DFT results

We ran DFT (PBEsol) on Sr2CaMgO4 in Cmmm and found that its mean electronic relative permittivity is 3.887 and its long-wavelength refractive index (mean over directions) is 1.972.

We ran DFT (PBEsol) on Cs2AuAs in Cmcm (at 2 GPa) (remark: doubtful) and found that its mean electronic relative permittivity is 8.450 and its long-wavelength refractive index (mean over directions) is 2.907.

We ran DFT (PBEsol) on Ba2NF in R-3m ((0001) plane strained biaxially by +1.6%) (remark: doubtful) and found that its mean electronic relative permittivity is 5.389 and its long-wavelength refractive index (mean over directions) is 2.321.

We ran DFT (r2SCAN) on ScCd3AlO6 in R3m (remark: doubtful) and found that its mean electronic relative permittivity is 4.449 and its long-wavelength refractive index (mean over directions) is 2.109.

When MgCd4Te5 in I-4 is calculated with DFT (PBEsol) (remark: doubtful), the mean electronic relative permittivity is 8.008, the mean lattice thermal conductivity at 300 K is 4.250 W/(m K), the lattice thermal conductivity across the c axis at 300 K is 4.369 W/(m K), the lattice thermal conductivity along the c axis at 300 K is 4.011 W/(m K), the mean lattice thermal conductivity at 300 K with a single isotope of each element is 4.306 W/(m K) and the long-wavelength refractive index (mean over directions) is 2.830.

Measurements on Ta2O5 (phase not stated) find an electronic permittivity of 4.84 (refractive index squared) and a refractive index of 2.28 (at 400 nm). When Ta2O5 in Cmmm is calculated with PBEsol+D3(BJ)-ATM, the mean electronic relative permittivity is 5.398 and the long-wavelength refractive index (mean over directions) is 2.323.

We ran DFT (PBEsol) on HfSi3C4 in P-4m2 (remark: doubtful) and found that its mean electronic relative permittivity is 9.730 and its long-wavelength refractive index (mean over directions) is 3.119.

We ran DFT (PBEsol) on Rb2Sc2F4Br3Cl in I4mm and found that its mean electronic relative permittivity is 2.986, its long-wavelength refractive index (mean over directions) is 1.728 and its birefringence (extraordinary less ordinary index) is 0.194.

When NaAlPH in P63mc (at 5 GPa) is calculated with AK13, the mean electronic relative permittivity is 4.520, the long-wavelength refractive index (mean over directions) is 2.126 and the birefringence (extraordinary less ordinary index) is -0.410.

We ran DFT (PBEsol) on MgZn3Hg2O6 in Pm (remark: doubtful) and found that its mean electronic relative permittivity is 6.899 and its long-wavelength refractive index (mean over directions) is 2.627.

We ran DFT (r2SCAN) on MgZn2Sn3O6 in Fmm2 and found that its mean electronic relative permittivity is 4.455 and its long-wavelength refractive index (mean over directions) is 2.111.

When CdZnSe2 in P-4m2 ((001) plane strained biaxially by +2%) is calculated with DFT (PBEsol) (remark: doubtful), the mean electronic relative permittivity is 8.635 and the long-wavelength refractive index (mean over directions) is 2.939.

When Sr2ZnTe2F2 in P-4m2 ((100) plane strained biaxially by +2.4%) is calculated with r2SCAN+D3(BJ), the mean electronic relative permittivity is 5.128 and the long-wavelength refractive index (mean over directions) is 2.264.

When Mg2BiAsO6 in Cmcm is calculated with r2SCAN+D3(BJ), the mean electronic relative permittivity is 3.436 and the long-wavelength refractive index (mean over directions) is 1.853.

When ZnSiO3 (amorphous) is measured, the refractive index is 1.65 (at 589 nm). When ZnSiO3 in Ibam is calculated with DFT (r2SCAN), the mean electronic relative permittivity is 2.567 and the long-wavelength refractive index (mean over directions) is 1.602.

We ran DFT (r2SCAN) on CuAlGaS3Br in Cm and found that its mean electronic relative permittivity is 5.378 and its long-wavelength refractive index (mean over directions) is 2.319.